{"formula": "a single Co adatom at a close-packed step of Cu(100)", "xc": "GGA-PBEsol", "remark": "the same calculation in r2SCAN+rVV10 missed its lab check on metal adatoms", "adsorption energy at the step foot, relative to the free atom (negative = bound) [eV]": -4.226}